Formula  Symmetry  System  Theory  Remark  Result
diffusion of the O self-interstitial along the (210) twin boundary in monoclinic HfO2  -  charge state -2  hybrid DFT (HSE06)  the same calculation in r2SCAN missed its lab check; no finite-size charge correction; the two grains differ in potential  migration barrier Em, [001] direction 1.13 eV; in-plane migration barrier perpendicular to [001] 1.82 eV; lowest-direction migration energy relative to bulk 0.89 eV
Int-1 in the solution-phase oxidation of the Al-P bond in the AlP model AlCl2(H2O)-PH2 by H2O2 in water  -  3 further explicit waters, etchant at 1 mol/L, multistep oxidation; at this point: with the bond whole and no new group other than water on the metal  ωB97M-V/SMD//B3LYP-D4  -  Wiberg bond index (WBI) for the Al-P bond to the departing group 0.43; intrinsic atomic orbital (IAO) charge on the Al center 1.11 e; IAO charge on the leaving P 0.22 e
HZO (HfZrO4)  Pc  Mn incorporated on the Hf sublattice, polar orthorhombic phase, Hf and Zr in alternate (001) planes, charge 0, spin 3/2, about C1 symmetry, nucleus: Mn with 6 O at 1.85 to 2.06 Å, part of the defect and with the most spin  r2SCAN on HSE06 geometries  -  net spin within the atom's Voronoi cell 2.923 electrons
monoclinic zirconium dioxide  P21/c  defect pair of Y incorporated on the Zr sublattice and Al incorporated on the Zr sublattice, charge -1, spin 1/2, about C1 symmetry, nucleus: Zr with 7 O at 2.03 to 2.35 Å, 2.17 Å from the atom with the most spin  r2SCAN on HSE06 geometries  this charge is never the stable one; the isotropic part is numerically unsure by about 3 MHz; the isotropic part lacks core polarization; in a test radical the isotropic part was over 25% off the all-electron value  a_iso(⁹¹Zr) 11.0 MHz
the gas-phase dissociation Cu(acac)(thf) → Cu(acac) + THF  -  acac: acetylacetonato, thf: tetrahydrofuran  r2SCAN-D4//ωB97X-D3(BJ)  not checked against measurements  D_0 0.99 eV
Nb substituted for one Si atom in the top plane of the Si-terminated C49-TiSi2(021) surface  -  a < c < b setting  rev-vdW-DF2  the real surface would probably be partly covered by its own adatoms; metastable, as the impurity lies lower away from the site  perpendicular height of niobium measured from the outermost atoms of the clean surface 0.25 Å; Nb displacement from the ideal lattice site 0.52 Å; r(Nb–nearest Si) 2.55 Å; r(Nb–nearest Ti) 2.68 Å; atoms-in-molecules (AIM) charge of niobium 0.20 e; maximum displacement of the host atoms 0.23 Å
Ga2O3 with an amorphous structure  -  O atom (bonded to 3 Ga; 2.35 Å from the defect) at an O vacancy with one H 2.6 Å away (charge -1; as H on metal; the missing O was bonded to 4 Ga; the metals nearest to the vacant site are Ga at 1.5 Å, Ga at 1.8 Å, Ga at 2.3 Å, Ga at 2.3 Å and Ga at 3.3 Å)  DFT (r2SCAN)  not checked against measurements; a learned potential made the glass; metals trap two of the electrons; without the cell's charged background, about 0.2 eV higher per unit of positive charge; with the core hole its sign may differ  initial-state oxygen 1s core-electron binding energy minus its mean value in the film without defects 0.19 eV; initial-state O 1s core-level binding energy shift relative to the same atom in the defect-free structure -0.13 eV
reaction of the OH⁻ anion with WO2(OH)–OWO2OH (model compound for WO3) that cleaves the W–O linkage in water  -  etchant 1 mol dm⁻³, 1 additional explicit solvent water, hydrolytic cleavage  ωB97M-V/C-PCM//B3LYP-D4  this method missed its lab check; the metal has fewer neighbors than in many solids, so may react far more easily than its film; the metal may hold too few waters; with so few waters the barrier may be far off; ωB97M-V's barriers on metals are below measured ones; forms with a further bridge, which can be much lower, were left out  activation free energy at 25 °C (largest rise from the reactants or any earlier minimum) 36.0 kJ mol⁻¹; common logarithm of the transition-state theory (TST) rate per bond per second in 1 molar etchant at 25 °C 6.5
Ag at the Ir(111)/3C-SiC(111) coincidence interface with Si-terminated SiC  -  most compressed Ir site, solute density 1/0.77 nm⁻², coincidence cell 4:3, twist 30°, ε(SiC) = 1.9%, 1.9%  DFT (r2SCAN)  not checked against measurements; an idealized interface, with no sites tried inside the SiC  dopant or impurity segregation energy, bulk Ir substitutional site as zero (negative if trapped) 0.00 eV
hydroxylated cubic bixbyite Y2O3(111) with 3.1 bridging OH groups per nm²  -  reaction O-Y(MeCp)2* + H2O → O-Y(MeCp)(OH)* + MeCpH (co-reactant's ligand exchange; following O-H* + Y(MeCp)3 → O-Y(MeCp)2* + MeCpH; the grafted Y is bonded to one O and one OH of the surface), 1.94 nm² slab cell  rev-vdW-DF2//r2SCAN+rVV10  r2SCAN+rVV10 missed its lab check on barriers; the barrier may be largely the molecule's release from another site; the path ends above the lowest product, and the step's own rise may be far lower  ΔE‡_overall, largest rise from any state to a subsequent one, desorption step included 1.17 eV
short-circuited TiN(111)/Pca2_1-Hf0.5Zr0.5O2(001)/TiN(111) heterostructure with each electrode terminated by its Ti plane  -  8 cation planes thick, ordered alloy, rock-salt TiN strained to fit the film, abrupt single-domain model, polarization counted from cubic fluorite, with 1/2 H added for each outermost cation at its top interface  LDA on r2SCAN+rVV10 geometries  not checked against measurements; such voltages were far off in lab checks, mostly with the wrong sign  Vbi at D = 0 (top electron barrier minus bottom) 0.49 V
(101)-oriented alpha-cristobalite SiO2 with 4.9 Q3 Si-OH surface sites per nm²  -  band of the Si-O stretch of OH bonded to Si (mixed with the bend of OH bonded to Si; motion of the slab's own bonds; one mode per cell) at the reacting site before the step O-Hf(OMe)3* → O-HfH(OMe)2* + H2C=O (earlier: Hf(OMe)4 monomer binds at O-H and loses OMe as MeOH), lateral cell size 1.6 nm²  DFT-PBEsol  not checked against measurements  absolute IR intensity A per cell (E-field perpendicular to the surface) 3.2 km/mol
gaseous Al(iPr)3  -  name: triisopropylaluminium  CCSD(T)//ωB97X-D3(BJ)  -  vertical IE 8.56 eV; adiabatic ionization energy 7.80 eV
Al0.25Ga0.75N(0001)–Al2O3 interface structure  -  O atom (bonded to 1 H at 0.98 Å and 2 Al at 1.77 to 1.81 Å; bonded to the added H; 4.9 Å into the amorphous Al2O3 from the interface at the Ga face (0001) of Al0.25Ga0.75N) at interstitial H (charge +1; 4.9 Å into the amorphous Al2O3 from the interface at the N face (000-1) of Al0.25Ga0.75N) in a stack  HSE06 ΔSCF  atoms' shifts narrowly missed their lab check; one small model of the interface; the glass has partly ordered  O 1s binding energy shift relative to the average inside the defect-free amorphous Al2O3 1.81 eV
amorphous In-Zn oxide (In:Zn = 1:1)  -  Zn atom (bonded to 5 O; 3.72 Å from the defect) at an O vacancy (charge +2; the missing O was bonded to 3 In and 1 Zn; nearest metals In at 2.0 Å, Zn at 2.2 Å, In at 2.4 Å, In at 2.5 Å and In at 3.5 Å)  LAK on r2SCAN geometries  such values missed their lab check; a learned potential made the glass  zinc-67 quadrupolar coupling C_Q -28.8 MHz
GaAlSb2  P-4m2  Zr incorporated on the Ga sublattice, alloy with ordered site occupancies  hybrid DFT (HSE06)  this method missed its lab check  q_max (stable charge states) 1 e; lower end of the stable charge-state range 0.00 e
indium gallium zinc oxide (ZnInGaO4)  R3m  Mn incorporated on the Zn sublattice, ordered configuration, +1 charge state, 4 unpaired spins, carrier scattering excluded, defect density 1e20 cm⁻³  PBEsol (partly with r2SCAN force constants) + T-matrix and Boltzmann transport  the same calculation in r2SCAN missed its lab check on dopants that give free carriers; leaves out scattering by the defect's spin or reorientation; the real, disordered material conducts heat much less well  average phonon-defect relaxation rate 1/τ at 0.5 THz, mass mismatch only 0.00015 ns⁻¹; average phonon-defect relaxation rate 1/τ at 1 THz, mass mismatch only 0.0026 ns⁻¹; average phonon-defect relaxation rate 1/τ at 1.5 THz, mass mismatch only 0.016 ns⁻¹; average phonon-defect relaxation rate 1/τ at 2 THz, mass mismatch only 0.066 ns⁻¹; average phonon-defect relaxation rate 1/τ at 3 THz, mass mismatch only 0.96 ns⁻¹; average phonon-defect relaxation rate 1/τ at 4 THz, mass mismatch only 3.5 ns⁻¹
Sb-site-doped InSb (F-43m) with 2.3×10²⁰ O atoms per cm³ (1.56% of that sublattice)  -  periodically arranged neutral impurities, cell dimensions from r2SCAN+rVV10 for the undoped crystal, no spin-orbit interaction  LAK on r2SCAN geometries  not checked against measurements; the conduction band edge is ill-defined  ΔE of the lowest split CBM level (doped minus undoped) -0.709 eV; spectral weight of the lowest sublevel of the split CBM 33 %; dopant-induced shift of the second-lowest CBM sublevel 0.244 eV; unfolding weight of the second CBM sublevel in order of increasing energy 61 %
reaction ScCp2Cl* → ScCp2* + Cl* on Al/Sc-terminated Al3Sc(111) precovered with 10.3 H per nm²  -  simulation cell of 2.03 nm² in the surface plane  RPBE//rev-vdW-DF2  any barrier to entering the layer is left out  ETS relative to the gas-phase reactant 0.92 eV
reaction 2 NiCp2(g) + 3 Al(CH3)3(g) + 13/2 H2(g) → Ni2Al3(s) + 4 CpH(g) + 9 CH4(g)  -  -  RPBE//rev-vdW-DF2  this method missed its lab check, putting depositions too far uphill  ΔEel for the reaction -11.20 eV; ΔG at 200 °C with each gas at 1 bar -10.33 eV; ΔG at 300 °C with each gas at 1 bar -10.37 eV; ΔG at 400 °C with each gas at 1 bar -10.35 eV
gaseous InMe2(GeH3)  -  name: (germyl)dimethylindium  binary-encounter-Bethe (BEB) theory on G0W0 levels//ωB97X-D3(BJ)  this method missed its lab check  maximum total ionisation cross section by electron impact 16.3 Å²
product complex of the gas-phase protolysis Cu(hfac)(cod) + HI → Cu(cod)I + Hhfac  -  singlet; Hhfac: hexafluoroacetylacetone (enol), cod: 1,5-cyclooctadiene, hfac: hexafluoroacetylacetonate  ωB97X-D3(BJ)  -  S − S(separated reactants) at 298 K and 1 bar -142.2 J/(mol K); Hirshfeld fragment charge (first reactant) 0.28 e
a free-standing (001) film of 6 cation layers cut from monoclinic (P21/c) Hf0.5Zr0.5O2  -  Hf and Zr in alternate planes, 2×1 cell, bare, doped with 1 La for Hf and 1 F for O per 53 Å² cell, dopants in the middle layers  one-shot HSE06 on r2SCAN+rVV10 orbitals and geometries  not checked against measurements; the k-mesh can miss a band edge  surface ionization energy, face with the higher undoped-film vacuum level 8.56 eV; surface ionization energy, face with the lower undoped-film vacuum level 8.12 eV; EA of the face with the higher vacuum level before doping 3.32 eV; EA, face with the lower undoped vacuum level 2.88 eV; calculated VBM–CBM gap (counting any surface states) 5.24 eV
SiH2Cl2(a) → SiHCl2(a) + H(a) on Si-terminated NiSi2(111) predosed to a coverage of 15.6 Ni atoms/nm²  -  simulation cell of 1.15 nm² in the surface plane  RPBE//rev-vdW-DF2  the top lies below the separated reactants or products  reverse reaction barrier with respect to separately adsorbed products -0.11 eV; ETS relative to the gas-phase reactant -0.76 eV